- ZrSe2, sheet, +6% uniaxial strain in its plane, at right angles to a shortest lattice vector, other dimensions held: HSE06@PBE calculated band gap E_g 1.40 eV
- Al3P2As (P3m1, no. 156): PBE0@PBE calculated band gap E_g 2.70 eV
- MgCd5Te6 (P3m1, no. 156): HSE06@PBE calculated band gap E_g 1.70 eV
- CdSiN2 (R3m, no. 160), same cell size and shape as HgSiN2: GGA-PBEsol calculated band gap E_g 0.00 eV